First-principles data

At the rev-vdW-DF2 level, AsH<sub>3</sub> on clean Mo(110) (0.89 intact molecules per nm²) (remark: at best metastable, as a reacted form is lower in r2SCAN+rVV10) shows a shortest bond length between an As atom of the adsorbate and an Mo atom of the surface of 2.60 Å.